Crystal & Symmetry & System & Theory & Remark & Result \\
\hline
YTm2SiO5N & Cmc21 & - & r2SCAN meta-GGA & - & bulk modulus 160 GPa \\
AgAl2AsS2 & Cmc21 & - & r2SCAN meta-GGA & - & V/N 21.9 Å3/atom \\
ordered Ba0.875Sr2Ca0.125Fe2N4 & P1 & - & r2SCAN meta-GGA & - & theoretical density 4.63 g/cc; decomposition energy ΔEd (compound minus competing phases) 28 meV/atom; cohesive energy (E_coh) 4.46 eV per atom \\
Sr7Co16RhO32 & Pm & - & r²SCAN+U & - & shear modulus 83 GPa; E-modulus 213 GPa \\
BiSn2Pt2NiZr2Lu & C2221 & (011) surface plane, spin polarisation off & r2SCAN meta-GGA & - & surface energy σ 1.68 J/m2 \\
SnNiLi & P63/mmc & (11-20) surface plane & r2SCAN meta-GGA & on (11−20), next to Ni & energy barrier for H2 dissociation from the molecularly adsorbed state (r²SCAN) 0.04 eV \\
AlAuF8 & P21 & (001) surface plane & r²SCAN+rVV10 & - & depth of the conduction band minimum below the vacuum level in semilocal DFT 8.14 eV; semi-local DFT ionization potential (IP) 10.09 eV \\
Nb2NaO5 & Cmcm & - & r2SCAN meta-GGA & with most of the surface rearranged & ⟨γ⟩_Wulff 0.78 J/m2; dominant facet family's share of the equilibrium crystal shape (ECS) area 23 %; equilibrium morphology flatness 1.25; elongation of the crystal's equilibrium form 1.02; particle sphericity from the Wulff construction 0.94; nanoparticle formation energy (size 5 nm) -2.612 eV per atom \\
Ni7Ta3Sb2 & P-4m2 & - & r2SCAN meta-GGA & - & bulk modulus 78 GPa \\
ScTe (scandium monotelluride) & Fm-3m & - & r²SCAN+rVV10 & - & bulk modulus 70 GPa \\
W4V2B2C5 & P-6m2 & (10-10) surface plane & r2SCAN meta-GGA & - & surface energy σ 3.31 J/m2 \\
MoBa3N4 & Pbca & - & HSE06 hybrid DFT & - & theoretical Eg 2.80 eV \\
Pb2Zr6Hf3C6 & P-31m & - & r2SCAN meta-GGA & - & V/N 17.1 Å3/atom \\
Cs2CdZn5O7 & Pmn21 & - & r²SCAN+rVV10 & - & magnetic moment per atom 0.00 μB per atom \\
OsRuTi2 & Fm-3m & (111) surface plane & r2SCAN meta-GGA & - & work function φ 3.77 eV \\
Ga2Si4O11 & P1 & spin polarisation off & r²SCAN+U & - & V/N 13.5 Å3/atom \\